First-principles data

r2SCAN+rVV10 run on Rb₂CuAuCl₆ (space group I4/mmm, tetragonal) finished: net moment = 0.00 μB per atom